Calculated properties

1. a single Pd adatom at a B step (with a triangular microfacet) of Cu(111): transition-state theory on RPBE with r2SCAN+rVV10's prefactor (remark: the same calculation in r2SCAN+rVV10 missed its lab check on barriers) single-path hop rate of a step-attached adatom along the step foot at 25 °C 2.8e+06 s⁻¹, single-path hop rate of a step-attached adatom along the step foot at 100 °C 4.2e+07 s⁻¹, single-path hop rate of a step-attached adatom along the step foot at 250 °C 9.2e+08 s⁻¹, single-path hop rate of a step-attached adatom along the step foot at 400 °C 5.1e+09 s⁻¹
2. alpha-cristobalite SiO2 (101) surface, single silanol coverage 4.9 /nm², reaction O-Mn(C5H5)* + NH3 → O-Mn(NH2)* + CpH (co-reactant's ligand exchange; following O-H* + MnCp2 → O-Mn(C5H5)* + CpH; the grafted Mn is bonded to one O and one OH of the surface), 1.63 nm² supercell: r2SCAN+rVV10 (remark: the reference surface isn't in its lowest form) ΔZPE‡ (transition state minus adsorbed state) -0.15 eV, ΔZPE of the transition state relative to the separated reactants -0.05 eV, zero-point energy correction to the adsorption energy before reaction 0.10 eV, ΔE_ZPE of the overall reaction, from separated reactants to separated products 0.03 eV
3. zinc-blende InP (F-43m), Mg on In's site next to a vacancy of P, charge +1, spin 1/2, about C3v symmetry, nucleus: P with 4 In at 2.55 to 2.56 Å, 6.29 Å from the atom with the most spin, mean of 3 alike: DD-PBE0 on HSE06 geometries (remark: this charge is never the stable one; the isotropic part lacks core polarization) A_iso(³¹P) 11.1 MHz, ³¹P anisotropic hyperfine coupling constant b (A∥ = a + 2b) 3.01 MHz
4. gas-phase conversion of MoO2I2 to MoO2(SiCl3)I via silylation by Si2Cl6 with release of SiCl3I: PW6B95-D3(BJ)//ωB97X-D3(BJ) (remark: not checked against measurements; a species has a lower, rearranged form) heat of reaction ΔH at 298 K 48.4 kJ mol⁻¹
5. non-crystalline In-Zn oxide of metal composition In:Zn = 1:3, hydroxyl's O at interstitial H (charge +1): r2SCAN with a full core hole (remark: such values missed their lab check; a learned potential made the glass; some sites include a lasting rearrangement of the glass) change in onset energy of an atom's O K-edge absorption on introducing the defect, highest of 31 sites 2.24 eV, spread (1 s.d.) of the X-ray absorption onset shift at the oxygen K edge among 31 sites 0.24 eV, O K-edge XANES onset energy shift with respect to the same atom in the defect-free host, averaged over the 6 sites where the absorber is bonded to 2 In and 1 Zn 1.61 eV, O K-edge XANES onset energy shift with respect to the same atom in the defect-free host, averaged over the 4 sites where the absorber is bonded to 1 In and 1 Zn 1.63 eV, O K-edge XANES onset energy shift with respect to the same atom in the defect-free host, averaged over the 8 sites where the absorber is bonded to 1 In and 2 Zn 1.80 eV, shift of the O K-edge absorption onset relative to the same atom without the defect, mean over the 12 sites bonded to 3 Zn 1.72 eV
6. wurtzite GaN (P63mc), (Sn_{Ga}–H_{i}) defect complex, μ_tot(q = +2) = 0 μB, μ_tot(q = +1) = 1 μB, q = +2 in a metastable atomic configuration: HISS (remark: one charge is never the lowest (negative U); the pair isn't bound at some charges; one vibration describes it poorly; from an extrapolated curve; such values missed their lab check) S (q = +1, from the q = +2 geometry) 35
7. reaction Al(C2H5)2(EtCp)* → Al(C2H5)2* + (EtCp)* on Al-terminated NiAl(100): harmonic transition-state theory on rev-vdW-DF2 (remark: this method missed its lab check on barriers) lg(k_rev/s⁻¹) at 300 °C, site-normalised, unit coverages 0.5, log10 of the reaction probability per gas-surface collision at 300 °C 0.0
8. NO adsorbed on the Hf/N-terminated HfN(100) surface: rev-vdW-DF2 nearest surface Hf distance from adsorbate N 1.96 angstrom, nearest surface Hf distance from adsorbate O 2.06 angstrom, N–O bond distance in the adsorbate 1.36 angstrom
9. HfZrO4 (Pc), Sr on Hf's site next to Ti on Hf's site, polar orthorhombic phase, Hf and Zr in alternate (001) planes, charge -1, spin 1/2, about C1 symmetry, nucleus: Hf with 7 O at 2.03 to 2.27 Å, 2.08 Å from the atom with the most spin: DD-PBE0 on HSE06 geometries (remark: this charge is never the stable one; the isotropic part lacks core polarization) ¹⁷⁷Hf isotropic hyperfine parameter a_iso -24.1 MHz, axial part (A∥ − A_iso)/2 of the ¹⁷⁷Hf hyperfine tensor 0.72 MHz
10. β-Si3N4(0001) with 6.0 Si-H and 6.0 NH per nm², Cl atom (bonded to Hf; one of 4 alike) of intact adsorbed HfCl4, coverage 0.67 per nm²: PBEsol ΔSCF on r2SCAN+rVV10 geometries (remark: not checked against measurements) Cl 2p3/2 core-electron binding energy shift (ΔCEBE) relative to Cl bound to Hf in an isolated HfCl4 molecule -1.77 eV
11. bare m-HfO2(001) surface, O atom (bonded to C, and to Hf of the surface) of intact adsorbed HCOOH, coverage = 0.95/nm2: r2SCAN ΔSCF on r2SCAN+rVV10 geometries (remark: its lab check passed, but had no case like this; the surface is metastable, as it has a lower form; at best metastable, as a reacted form is lower; a bond of the surface opens) O 1s core-level binding energy (CLBE, from the surface's pre-adsorption vacuum level, aligned to one measured peak) 537.43 eV, O 1s relative binding energy (substrate line set to zero) 1.38 eV, O 1s CLS in the initial-state approximation, relative to the substrate peak 0.41 eV, final-state component of the O 1s CLS (referenced to the substrate line) 0.97 eV
12. S diffusion along the coherent interface of Ir(111) with Ru(0001), 1:1 lattice match, 0° rotation, strains of 0.5% and 0.5% in Ru: RPBE (remark: the same calculation in r2SCAN missed its lab check; an idealized interface) energy of substitutional S above the most favourable S configuration there 0.00 eV, relative stability of the S_Ir–V_Ir pair (energy above the most stable S state there) 0.93 eV, ΔE_int for S (interstitial or interstitialcy, relative to the most stable S state there) 1.96 eV
13. gaseous GeCl(NH2), name: amidochlorogermanium: G0W0@ωB97X-D3(BJ)//ωB97X-D3(BJ) (remark: not checked against measurements) binding energy of the occupied level numbered 8 from the HOMO, degenerate sets counted once 24.2 eV, binding energy of the occupied level numbered 9 from the HOMO, degenerate sets counted once 27.0 eV
14. c-Si, (Al_{Si}–Pt_{Si}) defect complex, spin magnetic moments of 0 and 1 μB in charge states +1 and 0, respectively: DFT (r2SCAN) (remark: such values missed their lab check) lattice relaxation energy in charge state +1, starting from the relaxed structure of charge state 0 0.10 eV, S (q = +1, from the q = 0 geometry) 7.4, effective phonon energy at charge +1, +1/0 configuration coordinate 14 meV, lattice relaxation energy in charge state 0, starting from the relaxed structure of charge state +1 0.08 eV, S (q = 0, from the q = +1 geometry) 6.0, effective phonon energy at charge 0, +1/0 configuration coordinate 14 meV
15. antipolar orthorhombic (Pbca) ZrO2 with uncompensated vacancies on 1.56% of the O sites, clamped to the polar phase's (111) plane at +2% biaxial strain, in its own lowest orientation, Zr32O63 cell: r2SCAN+rVV10 cell volume divided by the number of cation sites 34.47 Å^3, average in-plane normal stress, (σ1 + σ2)/2, tension positive 7.8 GPa
16. gaseous PhPO3H2, name: phenylphosphonic acid: binary-encounter-Bethe (BEB) theory on G0W0 levels//ωB97X-D3(BJ) (remark: this method missed its lab check) maximum total EI cross section 21.6 Å²